DFT results

F2NNb (space group P4mm) by HSE06 => computed lowest direct bandgap 2.62 eV, volumetric mass density 3.53 g/cm3, E_hull (compound itself excluded from the hull) 252 meV per atom
HfS2 (space group P63/mmc) by HSE06+D3 => computed lowest direct bandgap 1.63 eV, volumetric mass density 6.34 g/cm3, E_hull (compound itself excluded from the hull) 239 meV per atom [experiment: HfS2 (P-3m1): density = 6.03 g/cm³]
KI3 (space group P4/mmm) by HSE06 => computed lowest direct bandgap 1.64 eV
NaLuF4 (space group P4/mmm) by r2SCAN => computed lowest direct bandgap 7.24 eV